Simulation summary

DFT-PBEsol predicts that a (001) film of calcium silicide (CaSi) (~8 Å thick, outermost Ca replaced by La) has an electron work function of 2.32 eV. GFN1-xTB (tight binding) predicts that orthorhombic Al2Ga2SbAs3 in Cmm2, #35 has a cell volume per atom of 23.9 Å3/atom.